Simulation summary

| Crystal | Space group | System | expt. | Method | Remark | Result |
|---|---|---|---|---|---|---|
| W₃Ir₅ | Cmmm, orthorhombic | - | - | r²SCAN | - | mean atomic volume 15 Å3/atom |
| PdV₄Se₈ | F4̄3m, cubic | - | - | r²SCAN | - | electric field gradient Vzz at Pd 0.00 ×10²¹ V/m²; electric field gradient Vzz at V 0.01 ×10²¹ V/m² |
| RbThS₂F | P2₁/m, monoclinic | - | - | HSE | - | calculated direct band gap 3.95 eV; calculated band gap including spin-orbit coupling 3.91 eV; calculated SOC-corrected minimum direct gap 3.93 eV |
| Tl₄WO₅ | I4/m, tetragonal | - | - | HSE | - | calculated bandgap energy 2.5 eV |
| Tl₂HfSe₃ | P2₁/m, monoclinic | - | - | r2SCAN+rVV10 | - | electric field gradient Vzz at Hf -3.93 ×10²¹ V/m²; EFG asymmetry (Hf) 0.34; Hf NQCC (absolute value) 320 MHz; highest ν_NQR(Hf) 67.7 MHz |
| Ca4Ag3In | Pmm2 | - | - | r²SCAN | - | electronic density of states at the Fermi level N(EF) 0.66 per eV per atom |
| Ca₆GaSb₂ | P6̄2m, hexagonal | - | - | r2SCAN+rVV10 | - | B0 38 GPa |
| Ca₃IrIn | Fmmm, orthorhombic | - | - | r²SCAN | - | electronic density of states at the Fermi level N(EF) 0.56 per eV per atom |
| hydrogen trititanate | C2/m, monoclinic | - | - | r2SCAN+rVV10 shifted to the HSE06 gap | - | absorption threshold for vertical transitions at α = 1 μm⁻¹ 4.84 eV; calculated optical absorption onset relative to Eg 0.06 eV; absorption threshold for vertical transitions at α = 10 μm⁻¹ 5.04 eV; absorption coefficient at 589 nm from direct transitions 0.00 per μm; limiting efficiency of a 0.5-micrometre-thick solar cell based on the direct absorption spectrum 0.0 % |
| Mg2V3O8 | C2/m | - | - | r2SCAN+U | - | VB1–VB2 splitting in the spin channel of the VBM 0.05 eV |
| La₅Y₃As₈ | R3̄m, rhombohedral | - | - | HSE | - | calculated bandgap energy 0.0 eV |
| Y₂Pt | Cmc2₁, orthorhombic | - | - | r²SCAN | - | mean atomic volume 26 Å3/atom |
| rhombohedral Dy₂Zn₁₇ | - | - | - | r²SCAN | metallic, and in good metals electrons carry most of the heat | κe (Wiedemann–Franz, 300 K) 43 W/m-K; Pugh ratio (K/G) 1.51; P-wave velocity VP 4.72 km s⁻¹; shear-wave speed cs 2.80 km s⁻¹; Debye velocity 3.10 km s⁻¹; TD 371 K; minimum lattice thermal conductivity κ_min 0.93 W/m-K |
| SrNi₄Si₄ | P4₂/nmc, tetragonal | - | - | r²SCAN | - | real permittivity ε′ at 633 nm 2.5; absorptive part ε2 of the complex permittivity for 633 nm light 22 |
| RbCeSe₂ | P6₃/mmc, hexagonal | - | - | r2SCAN+rVV10 | - | ΔHf -2.0 eV per atom |
| Hf4NiN2 | Cmcm | - | - | r²SCAN | - | electric field gradient Vzz at Ni 4.37 ×10²¹ V/m²; EFG asymmetry (Ni) 0.73; Ni NQCC (absolute value) 17.1 MHz; highest ν_NQR(Ni) 9.29 MHz; electric field gradient Vzz at N 0.32 ×10²¹ V/m²; EFG asymmetry (N) 0.99 |
| RuSn | Pm3̄m, cubic | 119Sn Mössbauer spectrum | - | r²SCAN | - | δ(Sn) relative to CaSnO₃ or SnO₂ 1.47 mm/s; quadrupole splitting (QS) at the Sn site 0.00 mm/s |
| Pm6US12 | R-3 | - | - | r2SCAN+rVV10 | - | hole effective mass in the ab plane 3.1 m₀; hole mass parallel to the c-axis 6.8 m₀ |
| Mg₂Pd₃Hg | Cmmm, orthorhombic | - | - | r²SCAN | - | electronic density of states at the Fermi level N(EF) 0.24 per eV per atom |
| SrNiAuGa₂ | P4/nmm, tetragonal | - | - | r²SCAN | - | dNN(Ni–Ga) 2.39 Å; dNN(Au–Ga) 2.64 Å; dNN(Sr–Ni) 3.27 Å |
| Cs₂TlVF₆ | R3̄m, rhombohedral | - | - | r2SCAN + spin-orbit coupling | - | orbital moment per V atom (M ∥ c) -0.030 Bohr magnetons; orbital moment μL of V for spins parallel to the a axis -0.042 Bohr magnetons |
| CoO | R-3m | - | - | r2SCAN+U | - | VB1–VB2 splitting in the spin channel of the VBM 0.72 eV |
| ZnV₂S₄ | Ima2, orthorhombic | - | - | HSE | - | calculated direct band gap 1.59 eV |
| Hf₃NiIr₂ZnGa₂ | Amm2, orthorhombic | - | - | r²SCAN | - | dNN(Ni–Ga) 2.45 Å; dNN(Ni–Zn) 2.51 Å; dNN(Ir–Ga) 2.70 Å; dNN(Hf–Ir) 2.75 Å |
| ZrTi2Ru | P4/mmm | - | - | r²SCAN | - | unscreened plasma energy of the conduction electrons 4.39 eV; minimum unscreened ħω_p over polarizations 3.67 eV; lowest plasmon excitation energy 9.96 eV; absorptance averaged over the solar spectrum in the opaque limit 40 %; visible light transmittance of a 10 nm film 17 %; width of the hyperbolic frequency range 0.00 eV |
| Sc₄RhPd₂Ga | R3̄m, rhombohedral | - | - | r²SCAN | - | G-modulus 40.6 GPa; elastic modulus (E) 109 GPa; negative ratio of transverse to axial strain 0.34; density 6.59 g/cm3; bulk modulus of elasticity 117 GPa; universal anisotropy index A^U 0.29 |
| Ca₅Sn₃ | P6₃/mcm, hexagonal | - | - | r²SCAN | - | volume-normalized absorption cross section of a small nanosphere in water (400–700 nm) 21 μm²/μm³; volume-normalized absorption cross section of a small nanosphere in water (700–1350 nm) 5.9 μm²/μm³ |
| Y₃IrAu₂In₃ | P6̄2m, hexagonal | - | - | r²SCAN | - | occupation n_5s per In atom 1.2; occupied In 5s band center relative to the Fermi level -5.91 eV; occupation n_5p per In atom 2.3; occupied In 5p band center relative to the Fermi level -2.65 eV |
| LaRh2Si2 | I4/mmm | - | - | r²SCAN | - | ρλ figure of merit along the worst transport axis 20.3 ×10⁻¹⁶ Ω m² |
| Nb₅Ga₂Ge | I4/mcm, tetragonal | - | - | r²SCAN | - | CIE L* 76; CIELAB red-green coordinate a* 1; b* 2; chroma C* 2 |
| clathrate-I silicon | - | - | Si (Fd-3m): longitudinal speed of sound = 8.929 km/s (298 K, quasi-isotropic), transverse speed of sound = 5.34 km/s, Debye temperature = 630 K | r²SCAN | - | Pugh ratio (K/G) 1.65; P-wave velocity VP 8.56 km s⁻¹; shear-wave speed cs 4.96 km s⁻¹; Debye velocity 5.51 km s⁻¹; TD 577 K; minimum lattice thermal conductivity κ_min 1.3 W/m-K |
| LiTaS₃ | C2/m, monoclinic | - | - | r²SCAN | - | DOS effective mass md* of the conduction band 2.1 m₀; effective density of states in the conduction band at room temperature 7.6e+19 cm^-3; gap to the next-higher conduction band 0.02 eV; hole effective mass mp* 0.78 m₀; hole DOS effective mass 2.0 m₀; VB effective density of states at room temperature 7.1e+19 cm^-3 |